First-principles data

Crystal  Case  Theory  Remark  Result
amorphous phase of In-Ga-Zn-O with 2:1:1 cation stoichiometry  In atom (neighbours O at 2.06, 2.08, 2.11 and 2.32 Å; H at 1.85 Å; nearest metal Ga at 3.14 Å; 1.84 Å from the defect) at an O vacancy holding one H (charge -1; as H on metal; the missing O was bonded to 4 In; nearest metals In at 1.9 Å, In at 2.4 Å, In at 2.7 Å, In at 2.9 Å and In at 3.5 Å)  HSE06 on r2SCAN geometries  such values missed their lab check, which had only other elements; a learned potential made the glass; it may ionize in a larger cell; metals trap two of the electrons, and in HSE06 such forms are almost never as stable as charge +1  quadrupole coupling constant C_Q of ¹¹⁵In -165 MHz; η_Q 0.55
amorphous indium-zinc oxide (2:1 In:Zn)  In atom (bonded to 6 O; 3.19 Å from the defect) at interstitial H (charge +1; as a hydroxyl; nearest metals Zn at 2.7 Å, In at 2.7 Å, In at 2.9 Å, Zn at 3.0 Å and In at 3.2 Å)  HSE06 on r2SCAN geometries  such values missed their lab check, which had only other elements; a learned potential made the glass  quadrupole coupling constant C_Q of ¹¹⁵In -170 MHz